Simulation summary

| Crystal | Symmetry | Case | experiment | Method | Remark | Result |
|---|---|---|---|---|---|---|
| monoclinic Sn2Cu5Te7 | C2 | Sn-119 Moessbauer spectrometry | - | r2SCAN+rVV10 | - | δ(Sn) relative to CaSnO3 or SnO2 2.15 mm/s; ΔEQ(Sn) -0.59 mm/s; Sn-site Vzz 7.09 ×10²¹ V/m²; Sn-site field-gradient asymmetry parameter 0.02 |
| monoclinic calcium closo-dodecaborate | C2/c | - | - | r²SCAN | elastically unstable | ρ 1.31 g cm⁻³ |
| tetragonal FeMn2Ta3 | P4/mmm | - | - | r²SCAN | - | plasma frequency 3.90 eV; vF,rms 3.72 ×10⁵ m/s; ρ·λ 14.6 ×10⁻¹⁶ Ω m²; minimum plasma frequency 3.85 eV; max. plasma freq. 3.93 eV; resistivity–mean free path product along the best axis 13.9 ×10⁻¹⁶ Ω m² |
| CsAgCu2S2 | C2/m | - | - | r2SCAN+rVV10 | - | calculated minimum direct band gap 2.08 eV |
| monoclinic ordered Ca3Sb1.5P0.5 | P2_1/c | - | - | r2SCAN+rVV10 | - | elastic stiffness C46 -3.1 GPa |
| monoclinic Zn3Cr2Ti4C3 | C2/c | - | - | r²SCAN | - | NN Cr–C separation 1.97 Å; NN Ti–C separation 2.09 Å; smallest zinc–zinc separation d_min 2.58 Å |
| hexagonal Al3Zr5 | P6_3/mcm | - | Al3Zr5 (phase not stated): density 5.392 g/cm³ (X-ray density) | r²SCAN | - | ρ 5.35 g cm⁻³ |
| monoclinic V2HfO6 | Cm | - | - | r2SCAN+U | - | K0 171 GPa |